{"formula": "wurtzite BeTe", "sg": "P6₃mc, #186", "case": "biaxial ε∥ = -2.25%, (0001) plane", "xc": "vdW-DF-C09", "strain energy [meV atom⁻¹]": 10.41, "⟨σ∥⟩ (tension positive) [GPa]": -2.443}